Calculated properties

formula & symmetry & method & result \\
\hline
WMg$_{2}$CuO$_{6}$ & P1, triclinic & r2SCAN & m$_{e}$* (DOS) 17 m0; conduction-band effective DOS at room temperature 1.8e+21 per cm³; energy separation to the next conduction band of the same spin 1.98 eV; effective hole mass 1.8 m0; valence band DOS mass 4.1 m0; hole effective density of states (Nv) at room temperature 2.1e+20 per cm³ \\
C$_{10}$H$_{7}$F$_{3}$N$_{2}$O$_{2}$S & P$\bar{1}$, triclinic & r2SCAN+rVV10 & m$_{e}$* (DOS) 12 m0; conduction-band effective DOS at room temperature 1e+21 per cm³; energy separation to the next conduction band 0.17 eV; effective hole mass 11 m0; valence band DOS mass 7.7 m0; hole effective density of states (Nv) at room temperature 5.4e+20 per cm³ \\
NpMgLi$_{2}$S$_{4}$ & P2/m, monoclinic & r2SCAN & m$_{e}$* (DOS) 17 m0; conduction-band effective DOS at room temperature 1.8e+21 per cm³; energy separation to the next conduction band of the same spin 0.00 eV; effective hole mass 2.5 m0; valence band DOS mass 4.2 m0; hole effective density of states (Nv) at room temperature 2.1e+20 per cm³ \\
GaYBa$_{2}$S$_{5}$ & Cmc2$_{1}$, orthorhombic & r2SCAN+rVV10 & m$_{e}$* (DOS) 0.47 m0; conduction-band effective DOS at room temperature 8.1e+18 per cm³; energy separation to the next conduction band 0.30 eV; effective hole mass 1.4 m0; valence band DOS mass 1.9 m0; hole effective density of states (Nv) at room temperature 6.4e+19 per cm³ \\
Ba$_{2}$OSe & P4/nmm, tetragonal & r2SCAN+rVV10 & m$_{e}$* (DOS) 0.51 m0; conduction-band effective DOS at room temperature 9.2e+18 per cm³; energy separation to the next conduction band 0.58 eV; effective hole mass 1.3 m0; valence band DOS mass 5.3 m0; hole effective density of states (Nv) at room temperature 3.1e+20 per cm³ \\
KYCuBr6 & C2 & r2SCAN+rVV10 & m$_{e}$* (DOS) 7.5 m0; conduction-band effective DOS at room temperature 5.1e+20 per cm³; energy separation to the next conduction band of the same spin 3.23 eV; effective hole mass 24 m0; valence band DOS mass 15 m0; hole effective density of states (Nv) at room temperature 1.4e+21 per cm³ \\
ZrUK$_{2}$O$_{6}$ & Fm$\bar{3}$m, cubic & r2SCAN & m$_{e}$* (DOS) 46 m0; conduction-band effective DOS at room temperature 7.8e+21 per cm³; energy separation to the next conduction band 0.48 eV; effective hole mass 2.8 m0; valence band DOS mass 26 m0; hole effective density of states (Nv) at room temperature 3.3e+21 per cm³ \\
FeLiGeO$_{4}$ & Imma, orthorhombic & r2SCAN+U & m$_{e}$* (DOS) 4.3 m0; conduction-band effective DOS at room temperature 2.2e+20 per cm³; energy separation to the next conduction band of the same spin 0.28 eV; effective hole mass 2.4 m0; valence band DOS mass 6.2 m0; hole effective density of states (Nv) at room temperature 3.9e+20 per cm³ \\